C2H4 adsorbed on α-cristobalite SiO2(101) with 4.9 F per nm², coverage 0.61 per nm², intact
functional: RPBE-D3//r²SCAN+rVV10
remark: not checked against measurements
ΔE_ads (negative means binding): -0.24 eV

ordered PbZr0.5Ti0.5O3 (space group R3m, rhombohedral), point defect Mn_i
functional: r²SCAN
remark: a lower state may be missing; this charge state isn't settled
local magnetic moment on the Mn atom in charge state +7, within its PAW sphere: 2.96 μB
local magnetic moment on the Mn atom in charge state +4, within its PAW sphere: 2.94 μB
local magnetic moment on the Mn atom in charge state +3, within its PAW sphere: 3.44 μB
local magnetic moment on the Mn atom in charge state +2, within its PAW sphere: 2.88 μB
local magnetic moment on the Mn atom in charge state +1, within its PAW sphere: 2.50 μB
local magnetic moment on the Mn atom in charge state 0, within its PAW sphere: 2.28 μB

gas-phase dissociative electron attachment e⁻ + V(SMe)4 → V(SMe)3⁻ (rearranged) + SMe
functional: PBE0-D3(BJ)//ωB97X-D3(BJ)
remark: not checked against measurements
thermochemical threshold at 0 K: 0.73 eV

adsorbate-free Ru(0001), C atom (bonded to 3 H and Hf, and to 3 Ru of the surface) of intact adsorbed Hf(MeCp)2Me(OMe), adsorbed at a surface density of 0.63 × 10¹⁴ per cm²
functional: r²SCAN ΔSCF on r²SCAN+rVV10 geometries
remark: not checked against measurements; partly dissociated, with a bond stretched by over 18%; at best metastable, as a reacted form is lower
core-level C 1s binding-energy shift (relative to C bonded to 3 H and Hf in gaseous Hf(MeCp)2Me(OMe), after adding the adsorbate-free surface's work function): 1.58 eV
initial-state part of the C 1s shift (relative to C bonded to 3 H and Hf in gaseous Hf(MeCp)2Me(OMe), after adding the adsorbate-free surface's work function): 4.30 eV
final-state (screening) part of the C 1s shift (relative to C bonded to 3 H and Hf in gaseous Hf(MeCp)2Me(OMe), after adding the adsorbate-free surface's work function): -2.72 eV

monoclinic HfO2 (space group P21/c, monoclinic), (Lu_Hf + Y_Hf) complex, lowest-energy structure taken separately for each charge
functional: r²SCAN
remark: the pair may not be bound; not checked against measurements
ΔV_rel (q = -2, E_F = E_V): 14.2 Å³
relaxation volume in charge state -2 with the Fermi level at the conduction band minimum: 12.4 Å³
strain derivative of the defect formation energy, dE_f/dε, for biaxial tension in the (001) plane, q = -2, E_F at the VBM: -270 meV/%
slope of defect formation energy vs. tensile strain, uniaxial stress along [100], charge -2, Fermi level at the valence band edge: -150 meV/%

ligand redistribution ZrH2Cl2(g) + SiH4(g) → ZrH3Cl(g) + SiH3Cl(g)
functional: PW6B95-D3(BJ)//ωB97X-D3(BJ)
remark: not checked against measurements
ΔH_rxn at 298 K: 134.4 kJ/mol

diffusion of the interstitial O along the Σ11 (113)[1-10] symmetric tilt grain boundary in L12 Al3Sc
functional: GGA-PBEsol
remark: not checked against measurements
migration barrier along [1-10]: 1.01 eV
migration barrier along [33-2]: 1.33 eV
migration barrier along the easiest direction, referenced to bulk: 0.58 eV
migration barrier in the easiest direction minus the bulk's, plus the segregation energy: -0.47 eV

a-In–Ga–Zn–O with cation ratio In:Ga:Zn = 2:1:1, O atom (bonded to 3 In and 1 Ga; 3.30 Å from the defect) at an O vacancy holding two H (charge 0; as two H on metals; the missing O was bonded to 1 In, 2 Ga and 1 Zn; nearest metals Ga at 1.7 Å, Zn at 1.8 Å, In at 2.2 Å, Ga at 3.1 Å and In at 3.7 Å)
functional: HSE06 on r²SCAN geometries
remark: such values missed their lab check; a learned potential made the glass
¹⁷O quadrupolar coupling constant C_Q: -3.95 MHz

surface-fluorinated α-Al2O3(0001), 10.2 F nm⁻², top Al atom (originally bonded to 3 F and 3 O) carrying 2 PMe3, with surface reconstruction, 1.37 nm² surface cell
functional: r²SCAN+rVV10
remark: a state may be metastable; the surface has many rebuilt forms, and lower ones may exist
Δz(Al), outward positive: 0.97 angstrom

Ni-terminated δ-Ni2Si(100) (axes b < a < c) precovered with 9.6 SiCl per nm² with adsorbed atomic H, supercell area of 1.05 nm²
functional: rev-vdW-DF2
remark: an adsorbed state may be short-lived
total net Bader charge summed over the adsorbate atoms: -0.33 e
work function change upon adsorption, ΔΦ: 0.01 eV
largest harmonic frequency of the adsorbed species: 1638 cm-1

WSi2 (space group I4/mmm, tetragonal), freestanding 1.14 nm thick membrane with (110) surface orientation, made, thickness: 5 atomic layers, top-side adsorbate: ordered F at 5.6 atoms/nm², temperature: 300 K, transport direction: [1-10]
functional: r²SCAN
remark: not checked against measurements; magnetic here, unlike the bulk, perhaps spuriously; functionals differ widely on its moments
ballistic conductance per unit width: 5.46 G₀/nm
conductance per unit cross-section in the ballistic limit: 0.372 ×10¹⁵ S/m²
ballistic conductance per unit area relative to bulk: 2.84
conductivity relative to bulk at the same constant relaxation time: 1.59
G↑/(G↑ + G↓) in the ballistic limit (↑ = majority spin): 53 %
ballistic conductance normalized to the clean-film value in the same crystallographic direction: 0.888

zero-bias MIM junction of FE ZrO2(111) (Pca2_1) with Ru(0001) on both sides, 6 cation planes thick, hcp Ru strained to fit the film, abrupt single-domain model, polarization counted from cubic fluorite, with 1/2 H added for each outermost cation at its top interface
functional: r²SCAN+rVV10
remark: not checked against measurements; such voltages were far off in lab checks, mostly with the wrong sign
built-in bias from the top-minus-bottom electron barrier difference at zero electric displacement: -0.02 V

Si(100)-(2×1) with every dimer capped by one NH2 and one H, the NH2 groups aligned on one side of the row, surface N atom (bonded to 2 H and Si, and to Ga of the adsorbate; donating an H bond to N; 0.1 Å below the adsorbate-free surface's top heavy atom) beside intact adsorbed GaEt3, adsorbed at a surface density of 0.85 × 10¹⁴ per cm²
functional: HSE06 ΔSCF on r²SCAN+rVV10 geometries
remark: its lab check passed, but had no case like this
N 1s binding energy (referenced to the vacuum level of the adsorbate-free surface, calibrated to one measured line): 402.97 eV

GaN(10-10) slab with each top Ga terminated by a single NH2 and each top N by a single H, C atom (in C2H6Ga; bonded to 3 H and Ga; one of 2 alike) of the adsorbed product of the step N-H* + GaMe3 → N-GaMe2* + CH4, adsorbed at a surface density of 1.01 × 10¹⁴ per cm²
functional: r²SCAN ΔSCF on r²SCAN+rVV10 geometries
remark: its lab check passed, but had no case like this; the product may have lower forms
C 1s binding energy (referenced to the vacuum level of the adsorbate-free surface, calibrated to one measured line): 287.96 eV

BN (space group F-43m), Cu on B's site, charge 0, spin 1, about C2v symmetry, nucleus: N with 3 B at 1.53 to 1.54 Å and 1 Cu at 1.82 Å, 1.82 Å from the atom with the most spin, mean of 2 alike
functional: HSE
¹⁴N principal hyperfine coupling constant (smallest in magnitude): 2.11 MHz
¹⁴N HFC principal value A_ii (second largest in magnitude): 3.24 MHz
principal ¹⁴N hyperfine coupling constant of largest magnitude: 29.9 MHz
part of the ¹⁴N hyperfine constant a_iso due to core-electron spin polarization: -9.25 MHz

the reactant complex of the gas-phase ligand exchange Rh(Me-amd)(CO)2 + AlCl3 → RhCl(CO)2 + Al(Me-amd)Cl2, singlet; Me-amd: N,N'-dimethylacetamidinate
functional: ωB97X-D3(BJ)
d(Al–N) for the bond formed by the reaction: 1.94 angstrom
Mayer bond order for the aluminum–nitrogen bond established in the course of the reaction: 0.62